Calculated properties

hydrogen-covered InP(001)-(2×2) surface, reaction Sb2(g) → Sb2* (adsorption of a growth species), each dimer capped by a single H, 1.39 nm² supercell by r²SCAN+rVV10 -> shortest bond from the adsorbed Sb to the surface's In 3.00 Å, shortest bond from the adsorbed Sb to the surface's P 2.54 Å